First-principles data

DFT-PBEsol predicts that NbRhSi in F-43m has a calculated minimum direct band gap of 0.769 eV. SevenNet-0 (machine-learned potential) gives La2RuCu3 in R-3m a lowest Γ-point phonon frequency excluding acoustic modes (imaginary reported as negative) of 41.10 cm-1. HSE06+D3 predicts that PSe4Y in P-1 (P = 1 GPa) has an a-axis length of 6.632 Å, a lattice constant b of 6.796 Å, a unit-cell parameter c of 7.042 Å, a mass density of 4.609 g cm⁻³, an average distance from each atom to its closest neighbor of 2.293 Å and a minimum distance from P to its nearest neighbors of 2.152 Å. r²SCANh predicts that InKS2 in I-4m2 has a calculated bandgap of 2.68 eV.